crystal & case & functional & remark & result \\
\hline
bare Ru(0001) & reaction [C6H17N2Si]* + HfCp2Cl2 → Cl* + [C6H17N2Si]Hf(C5H5)2Cl* (HfCp2Cl2 = dichlorobis(cyclopentadienyl)hafnium) at a full inhibitor layer of bis(dimethylamino)dimethylsilane (bound by SiMe2(NMe2)2 → SiC6H17N2* + ½ H2; 1.9 per nm²), 1.57 nm² cell, gas at 10 Pa & transition-state theory on optB88-vdW//r2SCAN+rVV10 & not checked against measurements; from a constrained structure, not a true saddle; the product can fall back, so it assumes a further step that takes 1 s; the true top may be higher; with estimated vibrations & lg(r_net / s⁻¹) per site, competing pathways excluded, T = 150 °C -15.8; lg(r_net / s⁻¹) per site, competing pathways excluded, T = 250 °C -15.6; lg(r_net / s⁻¹) per site, competing pathways excluded, T = 350 °C -15.4 \\
amorphous SiO2 film surface with an areal OH density of 4.1/nm² & reaction O-H* + HfCp2Cl2 → O-Hf(C5H5)2Cl* + HCl (HfCp2Cl2 = dichlorobis(cyclopentadienyl)hafnium) at a full inhibitor layer of (dimethylamino)trimethylsilane (bound by SiMe3(NMe2) + H* → SiC3H9* + C2H7N; 2.8 per nm²), 1.45 nm² cell, gas at 10 Pa & transition-state theory on ωB97M-V//r2SCAN+rVV10 & not checked against measurements; a higher saddle may lie on the way; one patch of a glass that a learned potential made; the slab has a lower form; with estimated vibrations & lg(r_net / s⁻¹) per site, competing pathways excluded, T = 150 °C -29.8; lg(r_net / s⁻¹) per site, competing pathways excluded, T = 250 °C -24.7; lg(r_net / s⁻¹) per site, competing pathways excluded, T = 350 °C -21.3 \\
amorphous Si3N4 with 4.3 NH2 and 4.3 NH per nm² & reaction NH2* + MeSH → SMe* + NH3 (MeSH = methanethiol), 1.16 nm² cell, gas at 10 Pa & transition-state theory on ωB97M-V//r2SCAN+rVV10 & r2SCAN+rVV10 missed its lab check on sticking probabilities; its edge-sharing tetrahedra may be unusually reactive; one patch of a glass that a learned potential made; the slab has a lower form & lg(r_net / s⁻¹) per site, competing pathways excluded, T = 150 °C -8.3; lg(r_net / s⁻¹) per site, competing pathways excluded, T = 250 °C -6.7; lg(r_net / s⁻¹) per site, competing pathways excluded, T = 350 °C -5.6; lg(r_net / s⁻¹) per site, competing pathways excluded, T = 450 °C -4.8 \\
amorphous TiO2 film surface with an areal OH density of 4.1/nm² & reaction O-H* + Ru(EtCp)2 → O-Ru(EtCp)* + EtCpH (Ru(EtCp)2 = bis(ethylcyclopentadienyl)ruthenium), 1.46 nm² cell, gas at 10 Pa & transition-state theory on r2SCAN+rVV10 & this method missed its lab check on sticking probabilities; one patch of a glass that a learned potential made & lg(r_net / s⁻¹) per site, competing pathways excluded, T = 150 °C -10.0; lg(r_net / s⁻¹) per site, competing pathways excluded, T = 250 °C -7.2; lg(r_net / s⁻¹) per site, competing pathways excluded, T = 350 °C -5.7; lg(r_net / s⁻¹) per site, competing pathways excluded, T = 450 °C -5.0 \\
amorphous Al2O3 with 7.2 OH per nm² & reaction O-H* + MoO2Cl2 → O-MoO2Cl* + HCl at a full inhibitor layer of bis(dimethylamino)dimethylsilane (bound by SiMe2(NMe2)2 + H* → SiC4H12N* + C2H7N; 1.8 per nm²), less one molecule per cell,, 1.11 nm² cell, gas at 10 Pa & transition-state theory on ωB97M-V//r2SCAN+rVV10 & not checked against measurements; one patch of a glass that a learned potential made; the slab has a lower form; with estimated vibrations & lg(r_net / s⁻¹) per site, competing pathways excluded, T = 250 °C 4.1; lg(r_net / s⁻¹) per site, competing pathways excluded, T = 400 °C 3.7; lg(r_net / s⁻¹) per site, competing pathways excluded, T = 550 °C 3.0 \\
bare W(110) & reaction Mo(cht)(CO)3 → C10H7MoO3* + H* (by C-H scission; Mo(cht)(CO)3 = tricarbonyl(cycloheptatriene)molybdenum) at a full inhibitor layer of (dimethylamino)trimethylsilane (bound by SiMe3(NMe2) → SiC5H14N* + ½ H2; 2.0 per nm²), less one molecule per cell,, 1.48 nm² cell, gas at 10 Pa & transition-state theory on rev-vdW-DF2//r2SCAN+rVV10 & not checked against measurements; an unconfirmed saddle; assumes that the H is carried off; other bonds change too; with estimated vibrations & lg(r_net / s⁻¹) per site, competing pathways excluded, T = 150 °C 4.1; lg(r_net / s⁻¹) per site, competing pathways excluded, T = 250 °C 4.1; lg(r_net / s⁻¹) per site, competing pathways excluded, T = 350 °C 4.1 \\
AlN(0001), with NH2 on three in four of the top Al atoms and NH3 on the rest, carrying the product of N-H* + RuO4 → N-RuO3(OH)* & reaction RuO3(OH)* + H2 → (RuO3(OH)·H2)* (with its H-H bond parted), 1.00 nm² cell, gas at 10 Pa & transition-state theory on optB88-vdW//r2SCAN+rVV10 & not checked against measurements; a higher saddle may lie on the way; a structure isn't fully relaxed; the polar slab has an unscreened field; the reference surface relaxed to a lower form; the surface rearranged as it relaxed & lg(r_net / s⁻¹) per site, competing pathways excluded, T = 150 °C -4.3; lg(r_net / s⁻¹) per site, competing pathways excluded, T = 250 °C -3.0; lg(r_net / s⁻¹) per site, competing pathways excluded, T = 350 °C -2.1; lg(r_net / s⁻¹) per site, competing pathways excluded, T = 450 °C -1.5 \\
clean Co(0001) surface & reaction MoO2Cl2 → MoOCl2* + O* at a full inhibitor layer of (dimethylamino)trimethylsilane (bound by SiMe3(NMe2) → SiC5H14N* + ½ H2; 2.0 per nm²), 1.47 nm² cell, gas at 10 Pa & transition-state theory on rev-vdW-DF2//r2SCAN+rVV10 & not checked against measurements; its electronic state is in doubt; the product can fall back, so it assumes a further step that takes 1 s; with estimated vibrations & lg(r_net / s⁻¹) per site, competing pathways excluded, T = 250 °C -7.6; lg(r_net / s⁻¹) per site, competing pathways excluded, T = 400 °C -5.9; lg(r_net / s⁻¹) per site, competing pathways excluded, T = 550 °C -4.9 \\
amorphous HfO2 film surface with an areal OH density of 6.7/nm² & reaction O-H* + Ru(PhEt)(Et-chd) → O-Ru(PhEt)(Et-chd·H)* (Ru(PhEt)(Et-chd) = (1-ethyl-1,4-cyclohexadiene)(ethylbenzene)ruthenium), 1.19 nm² cell, gas at 10 Pa & transition-state theory on optB88-vdW//r2SCAN+rVV10 & r2SCAN+rVV10 missed its lab check on sticking probabilities; a lower path may exist; a structure isn't fully relaxed; crowded by its periodic images; one patch of a glass that a learned potential made; the product can fall back, so it assumes a further step that takes 1 s & lg(r_net / s⁻¹) per site, competing pathways excluded, T = 150 °C -7.3; lg(r_net / s⁻¹) per site, competing pathways excluded, T = 250 °C -7.2; lg(r_net / s⁻¹) per site, competing pathways excluded, T = 350 °C -8.6; lg(r_net / s⁻¹) per site, competing pathways excluded, T = 450 °C -9.7 \\
hydroxylated monoclinic ZrO2 (-111) surface with a bridging OH density of 4.5 nm⁻² & reaction O-[C4H12NSi]* + MoO2Cl2 → O-MoOCl2(O[C4H12NSi])* at a full inhibitor layer of bis(dimethylamino)dimethylsilane (bound by SiMe2(NMe2)2 + H* → SiC4H12N* + C2H7N; 2.3 per nm²), 1.33 nm² cell, gas at 10 Pa & transition-state theory on rev-vdW-DF2//r2SCAN+rVV10 & not checked against measurements; from a constrained structure, not a true saddle; the product can fall back, so it assumes a further step that takes 1 s; the reference layer relaxed to a lower form; the top may be a constrained point on the way into the layer; with estimated vibrations & lg(r_net / s⁻¹) per site, competing pathways excluded, T = 250 °C -19.2; lg(r_net / s⁻¹) per site, competing pathways excluded, T = 400 °C -18.2; lg(r_net / s⁻¹) per site, competing pathways excluded, T = 550 °C -17.5 \\
clean Cu(111) surface & reaction Hf(NEtMe)4 → Hf(NEtMe)3* + NEtMe* (Hf(NEtMe)4 = tetrakis(ethylmethylamido)hafnium) at a full inhibitor layer of 3-hexyne (bound by hexyne → C6H9* + ½ H2; 2.7 per nm²), 1.48 nm² cell, gas at 10 Pa & transition-state theory on rev-vdW-DF2//r2SCAN+rVV10 & not checked against measurements; an unconfirmed saddle; the product can fall back, so it assumes a further step that takes 1 s; with estimated vibrations & lg(r_net / s⁻¹) per site, competing pathways excluded, T = 150 °C -32.2; lg(r_net / s⁻¹) per site, competing pathways excluded, T = 250 °C -28.9; lg(r_net / s⁻¹) per site, competing pathways excluded, T = 350 °C -26.9 \\
clean TiN(100) & reaction WCl5 → WCl4* + Cl* at a full inhibitor layer of acetylacetone (enol) (bound by Hacac → C5H7O2* + ½ H2; 3.4 per nm²), 1.78 nm² cell, gas at 10 Pa & transition-state theory on r2SCAN+rVV10 & not checked against measurements; each molecule is taken to wait as the bound ion; the adsorbed precursor is ionized, so this holds only at about one per cell; the product can fall back, so it assumes a further step that takes 1 s; with estimated vibrations & lg(r_net / s⁻¹) per site, competing pathways excluded, T = 250 °C -9.5; lg(r_net / s⁻¹) per site, competing pathways excluded, T = 400 °C -8.5; lg(r_net / s⁻¹) per site, competing pathways excluded, T = 550 °C -9.6 \\